Task: estimate the HSE06-D3(BJ) on r2SCAN+rVV10 geometries result for a parallel bilayer of SnS2 on ZrS2 midway between AbC AbC and AbC BcA stacking (atomic planes listed from the bottom, A/B/C for anions, layers strained to share one in-plane unit cell) (remark: not checked against measurements; sensitive to the layer spacing, which this method didn't relax).
Answer: relative stacking energy (AbC AbC taken as zero) 32.33 meV per unit cell